Calculated properties

Q: What does r²SCAN+rVV10 give for a surface Ti atom (bonded to 5 N, and to 2 C of the adsorbate; 0.1 Å below the adsorbate-free surface's top heavy atom) beside intact adsorbed thiophene on clean (100) surface of TiN (0.86 nm⁻² coverage)?
A: The Ti-N bond length (min) is 2.06 Å, the longest Ti–N bond is 2.13 Å and the bond length between surface Ti and adsorbate C is 2.75 Å.